First-principles data

CrBiO4 in C2/c; r2SCAN; electronic DOS in a window of about ±0.4 eV centered on the Fermi energy 0.247 states/eV per atom; electron spin polarization in an energy window around EF 99.83 %; largest local spin magnetic moment μ_spin 0.867 μB
ordered YSi0.75Ge1.25 in C2; r2SCAN; electronic DOS in a window of about ±0.4 eV centered on the Fermi energy 0.340 states/eV per atom; ω_max(Γ) of the simulation cell 334.0 cm^-1; ΔE_mix vs. I41/amd YSi2 and I41/amd YGe2 22.22 meV atom⁻¹
magnesium ruthenium oxide (MgRuO4) in P2/c; PBEsol; electronic DOS in a window of about ±0.4 eV centered on the Fermi energy 0.616 states/eV per atom; Voigt–Reuss–Hill shear modulus 67.66 GPa; VRH-averaged elastic modulus E 175.3 GPa; VRH Poisson's ratio 0.295; aggregate compressional wave velocity VP 6.875 km/s; isotropic aggregate VS 3.705 km/s
calcium molybdenum oxide (CaMo2O5) in P2_1/m, ε_biax = +3% in the (100) plane, all other strains zero; r2SCAN+SOC; electronic DOS in a window of about ±0.4 eV centered on the Fermi energy 0.434 states/eV per atom
AgC2Se2O6F6 in P-1; r2SCAN; electronic DOS in a window of about ±0.4 eV centered on the Fermi energy 0.155 states/eV per atom
beryllium tin lead antimonide (Be2SnPbSb4) in I-4; HSEsol; electronic DOS in a window of about ±0.4 eV centered on the Fermi energy 0.051 states/eV per atom; ΔE_mix vs. I-42d BeSnSb2 and I-42d BePbSb2 0.934 meV atom⁻¹
La3Te2O in C2/m; BEEF-vdW; electronic DOS in a window of about ±0.4 eV centered on the Fermi energy 0.599 states/eV per atom
TiZrBi in I4/mmm; LDA; electronic DOS in a window of about ±0.4 eV centered on the Fermi energy 1.162 states/eV per atom
Au-Ag-Sn compound AuAg2Sn in C2/m; SOGGA; electronic DOS in a window of about ±0.4 eV centered on the Fermi energy 0.301 states/eV per atom
FrPtCl6 in R-3m; PBEsol; electronic DOS in a window of about ±0.4 eV centered on the Fermi energy 1.249 states/eV per atom; Voigt–Reuss–Hill shear modulus 2.71 GPa; VRH-averaged elastic modulus E 7.58 GPa; c11 16.94 GPa; c12 10.93 GPa; c13 7.46 GPa
Zr-Sc-Fe-Pd compound ZrScFePd in I4/mmm; vdW-DF-cx; electronic DOS in a window of about ±0.4 eV centered on the Fermi energy 0.738 states/eV per atom; electron spin polarization in an energy window around EF 10.92 %; largest local spin magnetic moment μ_spin 0.889 μB
Ti-Mo-Ni-Pt compound Ti8Mo2NiPt in I4/mmm, biaxial ε∥ = +1.5%, (100) plane; AM05; electronic DOS in a window of about ±0.4 eV centered on the Fermi energy 1.295 states/eV per atom
Ti-Mo-Ni-Pd compound Ti8Mo2NiPd in I4/mmm; PBEsol; electronic DOS in a window of about ±0.4 eV centered on the Fermi energy 1.294 states/eV per atom
iron molybdenum germanide (Fe5MoGe2) in P-4m2; PBEsol; electronic DOS in a window of about ±0.4 eV centered on the Fermi energy 0.850 states/eV per atom; electron spin polarization in an energy window around EF -14.07 %; Voigt–Reuss–Hill shear modulus 83.67 GPa; VRH-averaged elastic modulus E 220.8 GPa; ω_max(Γ) of the simulation cell 348.9 cm^-1; largest local spin magnetic moment μ_spin 2.121 μB
Sc9HfZr2 in Immm; PBEsol; electronic DOS in a window of about ±0.4 eV centered on the Fermi energy 1.467 states/eV per atom; Voigt–Reuss–Hill shear modulus 32.45 GPa; VRH-averaged elastic modulus E 83.61 GPa; ω_max(Γ) of the simulation cell 208.1 cm^-1; ΔE_mix vs. I4/mmm Sc3Zr and I4/mmm Sc3Hf 0.061 meV atom⁻¹; VRH Poisson's ratio 0.288
Y6AlGaSe4 in C2/m, +1% biaxial strain in the (001) plane; HSE06; electronic DOS in a window of about ±0.4 eV centered on the Fermi energy 0.194 states/eV per atom; energy difference ΔE with respect to the unstrained lattice 1.731 meV atom⁻¹; direction-averaged in-plane stress σip (positive for tension) 1.095 GPa
Co-Pt-Cu compound CoPtCu10 in C2/m, at a pressure of 6 GPa; r2SCAN; electronic DOS in a window of about ±0.4 eV centered on the Fermi energy 0.335 states/eV per atom; electron spin polarization in an energy window around EF -13.65 %; largest local spin magnetic moment μ_spin 1.873 μB
Zr6Cr3IrPt2 in Cmmm; BLYP; electronic DOS in a window of about ±0.4 eV centered on the Fermi energy 0.804 states/eV per atom; electron spin polarization in an energy window around EF -31.38 %; largest local spin magnetic moment μ_spin 0.907 μB
Mo-Ir-Cu compound Mo2IrCu in Fmmm; HSE06; electronic DOS in a window of about ±0.4 eV centered on the Fermi energy 0.695 states/eV per atom; ω_max(Γ) of the simulation cell 240.2 cm^-1
ordered In0.5Al0.5P in C2/m; LDA; electronic DOS in a window of about ±0.4 eV centered on the Fermi energy 0.438 states/eV per atom
Mg-Y-Ga compound MgY3Ga2 in P4/mmm; r2SCAN+D3(BJ)-ATM; electronic DOS in a window of about ±0.4 eV centered on the Fermi energy 0.587 states/eV per atom
ZnY2ScN in P4/mmm; PBEsol; electronic DOS in a window of about ±0.4 eV centered on the Fermi energy 0.666 states/eV per atom; ω_max(Γ) of the simulation cell 509.9 cm^-1
Sn5GeSiC3 in Cm; HISS; electronic DOS in a window of about ±0.4 eV centered on the Fermi energy 0.033 states/eV per atom; ΔE_mix vs. Imm2 Sn5GeSi4 and Imm2 Sn5GeC4 103.3 meV atom⁻¹
chromium iron silicide (CrFe2Si) in I4/mmm; PBEsol; electronic DOS in a window of about ±0.4 eV centered on the Fermi energy 1.064 states/eV per atom; electron spin polarization in an energy window around EF 74.43 %; largest local spin magnetic moment μ_spin 1.261 μB
Ra2PdO3 in Immm; PBEsol; electronic DOS in a window of about ±0.4 eV centered on the Fermi energy 0.223 states/eV per atom
Zr3HfTi2Ge2Si in Amm2; rMS-RPBEl; electronic DOS in a window of about ±0.4 eV centered on the Fermi energy 0.676 states/eV per atom; ΔE_mix vs. P-62m Zr3Ti3Ge2Si and P-62m Zr3Hf3Ge2Si 6.248 meV atom⁻¹
magnesium copper silver antimonide (Mg2CuAgSb2) in P-4m2; HSE06; electronic DOS in a window of about ±0.4 eV centered on the Fermi energy 0.092 states/eV per atom
Nb-Pt compound Nb4Pt in Fmmm; BEEF-vdW; electronic DOS in a window of about ±0.4 eV centered on the Fermi energy 1.079 states/eV per atom
Y-Ag-Al compound YAgAl in P-6m2; HSEsol+SOC; electronic DOS in a window of about ±0.4 eV centered on the Fermi energy 0.437 states/eV per atom
titanium molybdenum ruthenium nitride (Ti2MoRuN2) in Imm2; r2SCAN; electronic DOS in a window of about ±0.4 eV centered on the Fermi energy 0.585 states/eV per atom
AgCr4NiTe8 in F-43m; LDA; electronic DOS in a window of about ±0.4 eV centered on the Fermi energy 0.500 states/eV per atom; electron spin polarization in an energy window around EF 32.17 %; largest local spin magnetic moment μ_spin 2.724 μB
Co-Ni-Cu compound CoNiCu10 in C2/m; mBEEF; electronic DOS in a window of about ±0.4 eV centered on the Fermi energy 0.393 states/eV per atom; electron spin polarization in an energy window around EF -9.07 %; largest local spin magnetic moment μ_spin 1.876 μB